Within rev-vdW-DF2, NbF5 on Si-terminated NbSi2(10-12) with 3.3 preadsorbed N(CH3)2 per nm² (surface cell area 1.53 nm²) (remark: this method missed its lab check on clean surfaces; the surface itself rearranges; an adsorbed state may be short-lived; the search may have missed a lower arrangement of the layer) is found to have a binding energy to the surface (negative if bound) of -0.89 eV.
Within HSE06 on r2SCAN geometries, a Zn atom (bonded to 4 O; 3.29 Å from the defect) at an O vacancy holding one H (charge +1; as H on metal; the missing O was bonded to 1 In and 3 Zn; nearest metals Zn at 2.0 Å, Zn at 2.1 Å, In at 2.4 Å, Zn at 2.8 Å and Zn at 3.4 Å) in a-InZnO (In:Zn = 1:3) (remark: such values missed their lab check; a learned potential made the glass) is found to have an electric quadrupole interaction constant C_Q(⁶⁷Zn) of 15.8 MHz.